Simulation summary

MoCl5 adsorbed on a full inhibitor layer of acetylacetone (enol) (bound by Hacac → C5H7O2* + ½ H2; 2.5 per nm²), less one molecule per cell, on pristine Ru(0001) (1.57 nm² of surface per supercell) was studied in rev-vdW-DF2//r2SCAN+rVV10 (remark: not checked against measurements), where its energy change on adsorption of the intact molecule (negative if bound) equals -2.65 eV.